[HSEsol] calcium molybdenum oxide Ca3MoO6 [P21/c]: computed band gap = 3.9 eV
[r2SCAN+rVV10] lithium thallium bromide Li2TlBr5 [Cm], (1 1 0)-oriented surface (remark: perhaps lowered by a distortion): surface energy = 0.1 J/m2
[r2SCAN] SrRhGe3 [I4mm]: bulk modulus = 90 GPa
[r2SCAN with independent particles and HSE06's gap, at long wavelengths] indium niobium oxide InNbO3 [R-3], gap: HSE06, wavelength: 589, thickness: 500: long-wave refractive index by independent particles = 2.37, long-wave birefringence by independent particles = 0.126
[r2SCANh] mercury zinc iron telluride Hg8Zn3FeTe12 [P1]: largest atomic moment = 3.47 μB, magnetisation = 0.00 T, lead of parallel spins over the best other order = -6 meV per magnetic atom
[r2SCAN+rVV10] strontium gallium antimonide Sr4GaSb [Pnma], (1 0 2)-oriented surface: work function = 2.3 eV
[r2SCAN] Ag16Hg8NiSi7O32 [P1]: volume = 14 Å³/atom
[the study of adsorption in BEEF-vdW (on RPBE's structures)] Zr4BN2 [Cmcm], (023) surface: spread of the adsorption energy of CO over BEEF-vdW's ensemble = 0.26 eV
[r2SCAN+U] CuMg2V2O8 [P21/c]: free energy of adsorbed OH = 2.01 eV, free energy of the step from OH to O = 2.39 eV, distance from 1.6 eV of the free energy of the step from OH to O = 0.79 eV
[r2SCAN+rVV10] neodymium gallium silicide NdGaSi [I41md], (1 0 1)-oriented surface: surface energy = 1.4 J/m2
[PBEsol] hafnium titanium carbide HfTi2C2 [R-3m], (0001)-oriented surface: surface energy = 1.7 J/m2
[r2SCAN+rVV10] scandium titanium antimonide ScTiSb [P4/nmm], (0 0 1)-oriented surface: work function = 2.9 eV